DFT results

Task: estimate the PBEsol result for Ru48W12C40 with an amorphous structure (prepared by the melt-quenching technique) (remark: some light atoms bonded to each other; a learned potential made the glass).
Answer: typical spacing between each tungsten atom and the closest other tungsten atom 2.96 Å, typical interatomic distance from tungsten to the closest carbon 2.07 Å, typical interatomic distance from tungsten to the closest ruthenium 2.64 Å, typical spacing between each carbon atom and the closest other carbon atom 2.76 Å, typical interatomic distance from carbon to the closest ruthenium 2.01 Å and typical spacing between each ruthenium atom and the closest other ruthenium atom 2.64 Å